Calculated properties

At the MS0 level, the (001) surface of Ti3MoIr (space group Cmcm) (6.6 Å film) shows a density of states within about 0.2 eV of the Fermi level of 0.888 states/eV per atom.